| Compound | Case | Theory | Mean O–C distance (defect O to 2 C neighbours) [Å] |
|---|---|---|---|
| cubic diamond (C) | O(C)-As(C) complex, Cs-symmetric defect, net charge +1 | RPBE at r2SCAN's lattice | 1.420 |